Simulation summary

Calculations on Zr₁₅WO₉N₁₆ [No. 146] with PBEsol yield a K0 of 207 GPa.